Calculated properties

r2SCAN+rVV10 run on clean Cu(111) surface, SiH3(NSi2H6) adsorbed on a full inhibitor layer of aniline (bound by aniline → C6H6N* + ½ H2; 5.4 per nm²), less one molecule per cell,, slab cell with a surface area of 1.48 nm² finished: shortest distance from the molecule's Si to an inhibitor's H = 3.01 Å, z-position of the precursor Si relative to the top heavy atom of the undisturbed layer = 2.9 Å, net Bader charge of the adsorbed molecule = 0.00 e
transition-state theory on optB88-vdW//r2SCAN+rVV10 run on non-crystalline HfO₂ with 6.7 surface OH groups per square nanometer, reaction [C6H5O3P]H* + Hf(NMe2)4 → [C6H5O3P]Hf(NMe2)3* + HNMe2 (Hf(NMe2)4 = tetrakis(dimethylamido)hafnium) at a full inhibitor layer of phenylphosphonic acid (bound by PhPO3H2 + OH* → PC6H5O3* + H* + H2O; 3.3 per nm²), supercell area 1.19 nm², p_gas = 10 Pa (remark: not checked against measurements; from a constrained structure, not a true saddle; one patch of a glass that a learned potential made; the separated products may be too high; the top may be a constrained point on the way into the layer; with estimated vibrations) finished: log10(r_net / s⁻¹) per site at 150 °C, competing reactions neglected = -4.8, log10(r_net / s⁻¹) per site at 250 °C, competing reactions neglected = -4.9, log10(r_net / s⁻¹) per site at 350 °C, competing reactions neglected = -5.0
rev-vdW-DF2//r2SCAN+rVV10 run on non-crystalline SiO₂ with 4.1 surface OH groups per square nanometer, reaction [C8H17O3P]H* + Hf(NMe2)4 → [C8H17O3P]Hf(NMe2)3* + HNMe2 (Hf(NMe2)4 = tetrakis(dimethylamido)hafnium) at a full inhibitor layer of octylphosphonic acid (bound by OctPO3H2 + OH* → PC8H18O3* + H2O; 4.1 per nm²), slab cell with a surface area of 1.45 nm² (remark: not checked against measurements; a product has no bond to the surface, and might desorb; one patch of a glass that a learned potential made; the slab has a lower form) finished: reaction energy before product desorption, relative to the separated reactants = 1.42 eV
r2SCAN+rVV10 run on Si(100)-(2×1) with one Si–NH₂ and one Si–H per dimer and all Si–NH₂ sites along the same edge of the row, reaction N-H* + Hf(MeCp)2Me(OMe) → N-Hf(MeCp)2Me* + MeOH (Hf(MeCp)2Me(OMe) = methoxo(methyl)bis(methylcyclopentadienyl)hafnium), slab cell with a surface area of 1.18 nm² (remark: this method missed its lab check on barriers; a lower path may exist) finished: apparent barrier (transition state vs. separated reactants) = 0.32 eV
transition-state theory on optB88-vdW//r2SCAN+rVV10 run on amorphous TiO2 with 4.1 OH per nm², carrying the product of O-H* + Ru(chd)(CO)3 → O-Ru(CO)3(chd·H)*, reaction Ru(CO)3(chd·H)* + H2 → RuH(CO)3(chd·H)* + H* (with that H on an atom that held the fragment), supercell area 1.46 nm², p_gas = 10 Pa (remark: not checked against measurements; one patch of a glass that a learned potential made; the saddle may be that of another motion; with estimated vibrations) finished: log10[k(250 °C)/s⁻¹] for the adsorbed precursor state reacting = 0.4
transition-state theory on optB88-vdW//r2SCAN+rVV10 run on clean Ru(0001) surface, reaction [C4H6O2]H* + RuO4 → [C4H6O2]ORuO2(OH)* at a full inhibitor layer of butanoic acid (bound by nPrCOOH → C4H7O2* + ½ H2; 6.3 per nm²), less one molecule per cell,, supercell area 1.57 nm², p_gas = 10 Pa (remark: not checked against measurements; an unconfirmed saddle; the adsorbed precursor is ionized, so this holds only at about one per cell; with estimated vibrations) finished: log10(r_net / s⁻¹) per site at 150 °C, competing reactions neglected = -7.9, log10(r_net / s⁻¹) per site at 250 °C, competing reactions neglected = -6.4, log10(r_net / s⁻¹) per site at 350 °C, competing reactions neglected = -5.6
ωB97M-V//r2SCAN+rVV10 run on hydrogen-passivated Si₀.₅Ge₀.₅(100)-(2×1) surface with a single H on every dimer atom, reaction Ge-H* + Hf(NEtMe)4 → Ge-Hf(NEtMe)3* + HNEtMe (Hf(NEtMe)4 = tetrakis(ethylmethylamido)hafnium), slab cell with a surface area of 1.22 nm² (remark: r2SCAN+rVV10 missed its lab check on barriers; crowded by its periodic images; one random arrangement of the alloy) finished: reaction barrier from the adsorbed state = 0.57 eV, apparent barrier (transition state vs. separated reactants) = -0.44 eV
r2SCAN+rVV10 run on wz-CoO(0001) with 5.7 bridging OH nm⁻², as a model of the native oxide on cobalt, reaction C4H12NOSi* + H2 → C4H13NOSi + H* at a full inhibitor layer of bis(dimethylamino)dimethylsilane (bound by SiMe2(NMe2)2 + H* → SiC4H12N* + C2H7N; 2.8 per nm²), slab cell with a surface area of 1.40 nm² finished: ΔZPE‡ relative to the separated reactants = 0.10 eV
transition-state theory on optB88-vdW//r2SCAN+rVV10 run on clean Mo(110) surface, reaction MoCl5 → MoCl4* + Cl* at a full inhibitor layer of (dimethylamino)dimethyl(3,3,3-trifluoropropyl)silane (bound by SiMe2(C2H4CF3)(NMe2) → SiC7H15NF3* + ½ H2; 2.0 per nm²), supercell area 1.54 nm², p_gas = 10 Pa (remark: not checked against measurements; from a constrained structure, not a true saddle; other bonds change too; the adsorbed precursor is ionized, so this holds only at about one per cell; the top may be a constrained point on the way into the layer; with estimated vibrations) finished: log10(r_net / s⁻¹) per site at 250 °C, competing reactions neglected = 2.1, log10(r_net / s⁻¹) per site at 400 °C, competing reactions neglected = 3.9, log10(r_net / s⁻¹) per site at 550 °C, competing reactions neglected = 3.9
optB88-vdW//r2SCAN+rVV10 run on amorphous Ta2O5 with 4.7 OH per nm², reaction MoCp2H2 → MoH(C5H5)2* + H* (MoCp2H2 = bis(cyclopentadienyl)dihydridomolybdenum), 1.27 nm² cell (remark: not checked against measurements; one patch of a glass that a learned potential made; the slab has a lower form) finished: reaction energy before product desorption, relative to the separated reactants = -0.40 eV
transition-state theory on HSE06-D3(BJ)//r2SCAN+rVV10 run on Cu2O(100) with 5.6 bridging OH per nm² (a model of copper's native oxide), carrying the product of O-H* + Mo(NtBu)2(NMe2)2 → O-Mo(NtBu)2(NMe2)* + HNMe2, H2 adsorbed, 1.43 nm² cell (remark: not checked against measurements) finished: log10(k_des/s⁻¹) for molecular desorption at 150 °C = 12.8, log10(k_des/s⁻¹) for molecular desorption at 250 °C = 12.9, log10(k_des/s⁻¹) for molecular desorption at 350 °C = 12.9, log10(k_des/s⁻¹) for molecular desorption at 450 °C = 12.9
r2SCAN+rVV10 run on clean W(110) surface, tetrakis(dimethylamido)molybdenum adsorbed on a full inhibitor layer of aniline (bound by aniline → C6H6N* + ½ H2; 2.7 per nm²), slab cell with a surface area of 1.48 nm² finished: smallest adsorbate–inhibitor H–H separation = 1.89 Å, z-position of the precursor Mo relative to the top heavy atom of the undisturbed layer = 1.5 Å, net Bader charge of the adsorbed molecule = 0.17 e
optB88-vdW//r2SCAN+rVV10 run on clean (100) surface of TiN, reaction Hf(MeCp)2Me2 → Hf(MeCp)2Me* + Me* (Hf(MeCp)2Me2 = dimethylbis(methylcyclopentadienyl)hafnium), slab cell with a surface area of 1.78 nm² (remark: r2SCAN+rVV10 missed its lab check on barriers; from a constrained structure, not a true saddle; its electronic state is in doubt) finished: reaction barrier from the adsorbed state = 1.20 eV, apparent barrier (transition state vs. separated reactants) = -0.01 eV
HSE06-D3(BJ)//r2SCAN+rVV10 run on amorphous MoO₃ with 4.1 OH/nm² (model of the native oxide on Mo), (2,4-dimethylpentadienyl)(ethylcyclopentadienyl)ruthenium adsorbed, slab cell with a surface area of 1.46 nm² (remark: not checked against measurements; an electron probably moves on adsorption; its electronic state is in doubt; one patch of a glass that a learned potential made; the adsorbed molecule is an ion) finished: adsorption energy for molecular (undissociated) adsorption, negative if favourable = -2.00 eV
transition-state theory on rev-vdW-DF2//r2SCAN+rVV10 run on (0001) face of 4H-SiC with a single hydrogen atom on every outermost silicon, reaction Si-H* + RuO4 → Si-(RuO4·H)*, supercell area 0.98 nm², p_gas = 10 Pa (remark: this method missed its lab check on sticking probabilities; on the hexagonally stacked one of this polytype's two terraces; with estimated vibrations) finished: log10(r_net / s⁻¹) per site at 150 °C, competing reactions neglected = -1.7, log10(r_net / s⁻¹) per site at 250 °C, competing reactions neglected = -1.1, log10(r_net / s⁻¹) per site at 350 °C, competing reactions neglected = -0.7, log10(r_net / s⁻¹) per site at 450 °C, competing reactions neglected = -0.4
transition-state theory on HSE06-D3(BJ)//r2SCAN+rVV10 run on non-crystalline Al₂O₃ with 7.2 surface OH groups per square nanometer, (cyclopentadienyl)indium adsorbed on a full inhibitor layer of aniline (bound by aniline + OH* → C6H6N* + H2O; 4.5 per nm²), less one molecule per cell,, slab cell with a surface area of 1.11 nm² (remark: not checked against measurements; one patch of a glass that a learned potential made; the slab has a lower form; with estimated vibrations) finished: Arrhenius activation energy of molecular desorption at 250 °C = 0.37 eV, log10(k_des/s⁻¹) for molecular desorption at 150 °C = 11.6, log10(k_des/s⁻¹) for molecular desorption at 250 °C = 12.5, log10(k_des/s⁻¹) for molecular desorption at 350 °C = 13.1